Calculated properties

Task: estimate the PBEsol result for RbBe2BO3F2 in R32.
Answer: length of lattice vector a 4.448 Å, cell length c 19.81 Å, density 2.940 g/cm^3, ⟨dNN⟩ 1.609 Å, minimum first-shell coordination distance d_min of F 1.536 Å and first-shell F bond distance (max.) 1.536 Å
When it is measured, a = 4.434, c = 19.758 Å (R32, single crystal, X-ray diffraction).

Task: estimate the PBEsol result for tetragonal PbTiO3 (P = 4 GPa) (remark: doubtful).
Answer: me* 0.71 m0

Task: estimate the LDA result for L10 CoPt in P4/mmm (spins alternating (001) planes) (remark: doubtful: it includes the strain energy of another functional's geometry).
Answer: total energy with respect to the ferromagnetically initialised solution 20.67 meV per Co atom

Task: estimate the PBE result for Li2MgSnGe2 in R3m (+0.8% biaxial strain in the (0001) plane).
Answer: strain perpendicular to the (0001) plane -0.362 %